- lanthanum cobalt germanide LaCoGe in P4/nmm, #129: PBEsol magnetic moment per atom 0.1 Bohr magnetons per atom
- V3Si5C8 in P3m1, on the lattice of Nb3Si5C8: PBEsol (remark: doubtful: the cells may be in different spin or electronic states, so their differences needn't come from the stated change) magnetic moment per atom 0.1 Bohr magnetons per atom
- Hf-Ta-Fe compound HfTa4Fe in C2/m, #12: r²SCAN magnetic moment per atom 0.1 Bohr magnetons per atom
- manganese vanadium boride MnVB6 in Cm, #8: PBEsol magnetic moment per atom 0.1 Bohr magnetons per atom
- europium silver silicide EuAg2Si2 in I4/mmm, #139, (110) plane strained biaxially by -1.6%: PBEsol+SOC magnetic moment per atom 1.3 Bohr magnetons per atom
- MnNi2As in P4/mmm, -0.8% biaxial strain in the (001) plane: PBEsol magnetic moment per atom 0.0 Bohr magnetons per atom
- VHf2S4Se2 in P3m1, #156: rev-vdW-DF2 magnetic moment per atom 0.1 Bohr magnetons per atom
- Cr3NbZr2N6 in P3m1: PBEsol magnetic moment per atom 0.6 Bohr magnetons per atom
- Fe6TlGe in P4/mmm: LDA magnetic moment per atom 1.7 Bohr magnetons per atom
- Fe-Ir-Co compound FeIr2Co in Pmmn, #59, (001) plane strained biaxially by -1%: r²SCAN magnetic moment per atom 1.0 Bohr magnetons per atom
- NiGe2F6 in C2/m, #12: MS1 magnetic moment per atom 0.2 Bohr magnetons per atom
- manganese palladium antimonide MnPd5Sb in P4/mmm, #123: HSE06 magnetic moment per atom 0.7 Bohr magnetons per atom
- vanadium tin niobium sulfide VSnNbS6 in R3, #146: LDA magnetic moment per atom 0.0 Bohr magnetons per atom
- Ru-Rh-Co compound RuRhCo in P3m1, #156: PBEsol magnetic moment per atom 0.6 Bohr magnetons per atom
- W2VSnS8 in Imm2, -1.5% biaxial strain in the (010) plane: r2SCAN+rVV10 magnetic moment per atom 0.1 Bohr magnetons per atom
- iron silicide Fe5Si in P-3m1, #164, (0001) plane strained biaxially by -0.5%: r2SCAN+rVV10 magnetic moment per atom 2.0 Bohr magnetons per atom
- CrRh2Ge in I4/mmm: PBEsol magnetic moment per atom 0.0 Bohr magnetons per atom
- Fe-Ni compound Fe3Ni in Pm-3n, #223: TM magnetic moment per atom 2.1 Bohr magnetons per atom
- Ti-Co-Pt compound Ti5Co4Pt in P4/mmm, #123: PBEsol magnetic moment per atom 0.2 Bohr magnetons per atom
- thorium manganese silicide ThMn2Si2 in I4/mmm, #139, UUD spin structure: HSE06 magnetic moment per atom 0.3 Bohr magnetons per atom
- rubidium cobalt fluoride Rb2CoF4 in I4/mmm, #139, ferromagnetic (110) planes stacked antiferromagnetically: HSE06 magnetic moment per atom 0.0 Bohr magnetons per atom
- Ca3FeRuSe8 in R3m: PBEsol magnetic moment per atom 0.3 Bohr magnetons per atom
- titanium aluminum nitride TiAl3N4 in Pm-3m, #221, at the lattice parameters of Al3InN4: r²SCAN magnetic moment per atom 0.0 Bohr magnetons per atom
- Fe-Al-Sn-Pb compound Fe6Al2SnPb3 in Imm2, #44, pressure: 9 GPa: r²SCAN magnetic moment per atom 1.1 Bohr magnetons per atom